DFT (PBEsol) run on InSc2S4 (I4_1/amd), neutral In-site vacancy (V_In), 28-atom cell finished: DOS near E_F (about ±0.4 eV) = 0.183 states/eV per atom
DFT (PBEsol) run on In2AuSc3 (P4/mmm), Ga atom occupying an In lattice site (Ga_In), 1 in 8 finished: DOS near E_F (about ±0.4 eV) = 0.818 states/eV per atom